We ran HISS on low-density a-InGaZnO4 (5.53 g/cm³) with interstitial Cl (at a site where it rests at charge -1 as a chloride ion, with Cl bonded to Zn at 2.28 Å, Zn at 2.63 Å, Fermi level at the conduction band minimum, against ½Cl2) (remark: a learned potential made the glass; not checked against measurements; one site in one model) and found that its charged-state formation energy (q = -1) is -1.56 eV. We ran HISS on oxygen interstitial (O_i) in a-In-Ga-Zn-O with In:Ga:Zn = 1:4:1 (at a site where it rests at charge 0 as a peroxide ion, with O bonded to In at 2.17 Å, In at 2.23 Å, and O bonded to Ga at 1.93 Å, Ga at 2.02 Å, Fermi level at the conduction band minimum, against ½O2) (remark: a learned potential made the glass; not checked against measurements, and a related check on crystals missed; one site in one model) and found that its charged-state formation energy (q = 0) is 0.87 eV and its charged-state formation energy (q = -2) is -2.22 eV. We ran optB88-vdW//rev-vdW-DF2 on Ti(CH2)(CH3) adsorbed on N/Ti-terminated TiN(100) (remark: the same calculation in rev-vdW-DF2 missed its lab check) and found that its energy of formation from Ti(s), CH4(g) and H2(g) is 1.65 eV. When Ti(C2H5)CpCl2 adsorbed on Al-terminated γ-TiAl(110) is calculated with optB88-vdW//rev-vdW-DF2 (remark: the same calculation in rev-vdW-DF2 missed its lab check), the formation energy w.r.t. Ti(s) + CH4(g) + HCl(g) + H2(g) is 2.28 eV. When the fluorine-on-oxygen substitutional defect in amorphous indium-gallium-zinc oxide (In:Ga:Zn molar ratio of 3:2:1) (at an O site originally bonded to Ga at 1.97 Å, In at 2.12 Å, In at 2.19 Å, In at 2.22 Å, Fermi level at the conduction band minimum, against ½F2 and ½O2) is calculated with HSE06 (relaxed in HSE06) (remark: a learned potential made the glass; not checked against measurements; one site in one model), the charged-state formation energy (q = +1) is -1.03 eV. When cyclo[SiSiSi] adsorbed on Ir(111) is calculated with RPBE//rev-vdW-DF2 (remark: the same calculation in rev-vdW-DF2 missed its lab check; an adsorbate's atoms are at most weakly bonded to each other), the ΔE_f [SiH4(g)/H2(g) reference] is -3.36 eV. When atomic H adsorbed on Si-terminated tetragonal WSi2(112) is calculated with optB88-vdW//rev-vdW-DF2 (remark: the same calculation in rev-vdW-DF2 missed its lab check), the formation energy relative to H2(g) is -0.58 eV. When an AlH(CH3)2F adsorbate on Al-terminated RuAl(100) bearing 13.0 F atoms nm⁻² (1.07 nm² cell) is calculated with r2SCAN+rVV10//rev-vdW-DF2 (remark: the same calculation in rev-vdW-DF2 missed its lab check on clean surfaces; the surface itself rearranges; the layer rearranges into a higher form than its reference, and a lower one may exist), the formation energy w.r.t. Al(s) + CH4(g) + HF(g) + H2(g) is -0.72 eV. We ran HISS on a peroxide-type STH defect (q = +2) in a-InGaZnO (In/Ga/Zn = 2/1/1) (on atoms within a few Å of an O site at the top of the valence band, originally bonded to Zn at 1.98 Å, In at 2.15 Å, In at 2.17 Å, In at 2.32 Å, Fermi level at the conduction band minimum, against the perfect film) (remark: a learned potential made the glass; not checked against measurements, and a related check on crystals missed; one site in one model) and found that its charged-state formation energy (q = +2) is 2.92 eV. When the O-site N dopant in a-In2O3 (at an O site originally bonded to In at 2.12 Å, In at 2.12 Å, In at 2.18 Å, In at 2.25 Å, Fermi level at the conduction band minimum, against ½N2 and ½O2) is calculated with DFT-HSE06 (remark: a learned potential made the glass; not checked against measurements, and a related check on crystals missed; one site in one model), the charged-state formation energy (q = +1) is 5.35 eV and the charged-state formation energy (q = -1) is 4.07 eV. We ran optB88-vdW//rev-vdW-DF2 on RuH(PF3)4 on CsCl-structured RuSi(110), mixed Ru/Si termination (remark: the same calculation in rev-vdW-DF2 missed its lab check; some starts fell apart, so it may be short-lived) and found that its formation energy w.r.t. Ru(s) + HF(g) + PH3(g) + H2(g) is -9.19 eV. When the chlorine-on-oxygen substitutional defect in amorphous indium-gallium-zinc oxide (In:Ga:Zn molar ratio of 2:1:2) (at an O site originally bonded to Zn at 1.88 Å, Ga at 2.07 Å, In at 2.16 Å, In at 2.34 Å, Fermi level at the conduction band minimum, against ½Cl2 and ½O2) is calculated with DFT-r2SCAN (remark: a learned potential made the glass; not checked against measurements; one site in one model; in a larger cell the conduction band may take its electrons), the charged-state formation energy (q = -1) is 3.46 eV.